First-principles data

4H-SiC (P63mc), P migration by the vacancy mechanism, path: the lowest for long-range travel within one plane, on Si's site, paired with a vacancy of Si, charge -2 | HSE06 (remark: not checked against measurements) | diffusion energy barrier: 3.61 eV
a-InZnO (In:Zn = 1:3), O atom (of a hydroxyl; neighbours Zn at 2.04 Å (which has 5 O), Zn at 2.10 Å (4 O), In at 2.32 Å (6 O); H at 0.970 Å; 0.97 Å from the defect) at interstitial H (charge +1; as a hydroxyl; nearest metals Zn at 2.4 Å, Zn at 2.4 Å, Zn at 2.4 Å, In at 2.5 Å and In at 2.7 Å) | r²SCAN (remark: such values missed their lab check; a learned potential made the glass) | nuclear quadrupole coupling constant C_Q of ¹⁷O: -5.76 MHz | η_Q: 0.54
F-decorated O vacancy near the interface of amorphous HfO2 on amorphous InGa3Zn2O8, d_int = 0.2 Å (in a-HfO2, from interface #1) | HSE06 (remark: one site in one model; shallow levels aren't counted) | equilibrium charge state over the entire bandgap of amorphous InGa3Zn2O8: 1 e
C-doped Σ7 (321)[-111] symmetric tilt grain boundary of fcc Cu, interstitial solute, areal density 1.05 nm⁻² | PBEsol + Landauer transport (remark: the same calculation in r2SCAN missed its lab check on pure metals' clean boundaries; may not be converged) | excess specific resistance relative to the clean boundary: 0.113 fΩ m² | RA product: 0.268 fΩ m² | average electron reflection coefficient: 23.5 % | Landauer conductance per unit cross-sectional area: 0.8764 ×10¹⁵ S/m²
zinc blende BN, N interstitial, charge +1, spin 1, about D2d symmetry, nucleus: B with 4 N at 1.53 to 1.58 Å, 2.51 Å from the atom with the most spin, mean of 4 alike | r2SCAN on HSE06 geometries (remark: in a test radical the isotropic part was over 25% off the all-electron value) | isotropic ¹¹B hyperfine coupling constant: 0.73 MHz | ¹¹B anisotropic hyperfine constant b (A∥ = a + 2b): 0.87 MHz
hydrogenated amorphous silicon carbon nitride (SiCN:H) with 21 at.% H (model composition Si46N32C26H28), reaction Si-C + H2O → Si-OH + H-C of one molecule with one Si-C bond, scission of one 1.92 Å bond chosen for its low-lying transition state, with 2 N and 2 C around the attacked silicon and 1 H and 3 Si around the leaving carbon, whose other bonds lie 84°, 111° and 113° from it | PBE0-D3(BJ) on r2SCAN+rVV10 geometries (remark: the glass is a bond-switching model; this glass's gap and easiest reactions may be those of defects) | calculated E_g(Γ) before the molecule arrives: 3.26 eV | calculated E_g (supercell, Γ, pre-reaction complex): 3.18 eV | calculated zone-center band gap of the reacted supercell: 3.42 eV
second transition state in the aqueous cleavage of the Si-O bond of SiF3-OSO2OH (a cluster model of SiO2 in sulfuric acid) by F⁻, 3 further explicit waters, etchant at 1 mol/L, associative path; at this point: Si-O forms and H transfer | B3LYP-D4/C-PCM | Si-O bond distance (bond to the leaving group): 1.729 Å | imaginary frequency (absolute value): 80 cm^-1 | bond-forming Si–O distance: 2.729 Å | entering group–reaction centre–leaving group angle: 74 degrees
substrate-free HfO2 film 5 cation layers thick, cut parallel to the (111) plane of the non-polar Pbcn crystal, planes indexed using lattice constants 4.9, 5.7, 5.2 Å, surface oxygen replaced by NH, 2 on each face of the 48 Å² cell | r2SCAN+rVV10 (remark: not checked against measurements; it may have no barrier to the lower form; sensitive to the arrangement of H; only metastable) | average metal–oxygen bond distance for O bonded to 4 cations on the side with the lower vacuum level: 2.21 Å | mean Bader partial charge of O with cation coordination number 4 at the lower-vacuum-level termination: -1.34 e